DFT results

crystal	case	functional	remark	nuclear quadrupole coupling constant C_Q of ¹⁷O [MHz]
InGaZnO4 (amorphous)	O atom (bonded to 2 In and 2 Zn; 3.96 Å from the defect) at an O vacancy (charge 0; the missing O was bonded to 1 In and 3 Zn; nearest metals In at 1.5 Å, Zn at 2.0 Å, Zn at 2.1 Å, Zn at 2.2 Å and Ga at 3.9 Å)	HSE06 on r2SCAN geometries	such values missed their lab check; a learned potential made the glass	3.26